Simulation summary

crystal; symmetry; case; functional; remark; result
tetragonal In2CS; I-42d, #122; -; PBEsol+D3; -; enthalpy of formation 0.1 eV per atom
La2FeRhO6; R-3; -; DFT-PBEsol; -; V/N 12 Å3/atom
orthorhombic InNi4; Immm, #71; -; DFT-r2SCAN; -; net magnetic moment μ 0.4 Bohr magnetons per atom
monoclinic MgCd2Sn2O5; Cm, #8; -; DFT-PBEsol; -; "density ρ 6.084 g cm⁻³; mean nearest-neighbour (NN) spacing 2.058 angstrom; lattice parameter b 3.411 angstrom; cell parameter along the c axis 9.165 angstrom; ∠(a, c) of the conventional cell 126.5 deg; mean bond length between the Sn site and its 4 nearest neighbours 2.322 angstrom"
Sc3Zn4Si4; Immm; -; DFT-r2SCAN; -; enthalpy of formation -0.4 eV per atom
tetragonal ScSb2O4Cl; P4/mmm, #123; -; SevenNet-l3i5 (machine-learned potential); -; bulk modulus K 90 GPa
monoclinic TaWTi2C4; C2/m, #12; -; DFT-PBEsol; -; bulk modulus K 316 GPa
Cd3Zn5S6Te2; P3m1; -1.6% biaxial strain in the (0001) plane; Stillinger-Weber (force field); -; V/N 23 Å3/atom
LuOH; F-43m; -; PBEsol+D3(BJ); -; lowest optical phonon frequency at Γ (imaginary shown as negative) 357.7 cm-1
orthorhombic MnPt2Al; Cmmm, #65; +3% biaxial strain in the (010) plane, other dimensions held; DFT-PBEsol; not the ground state; "mean nearest-neighbour (NN) spacing 2.720 angstrom; shortest center-to-vertex distance in the Pt coordination polyhedron 2.720 angstrom; maximum first-shell Pt–neighbour separation r_max 2.928 angstrom"
rhombohedral IrCoNi2Si8; R-3m, #166; at 6 GPa; BEEF-vdW; -; V/N 13 Å3/atom
rhombohedral Ba2CdB2O6; R-3m, #166; -; HSE06+BSE; -; 589 nm refractive index with excitonic contributions included 1.933